V_O near the interfaces of SiO2 on polar-terminated Al0.25Ga0.75N, 1.1 Å into the amorphous SiO2 from interface 2, the N face, (000-1), of Al0.25Ga0.75N against SiO2, total charge 0, reaction: Si-Si + a free H atom → Si• + H-Si, or a bridge of H
functional: r2SCAN+rVV10
remark: one path at one site in one model; not checked against measurements
E_init relative to the isolated neutral site and a free H atom: -0.12 eV
TS energy vs. the neutral site alone plus a free H atom: 0.28 eV
final-state total energy relative to the neutral site and atomic H in vacuum: -1.33 eV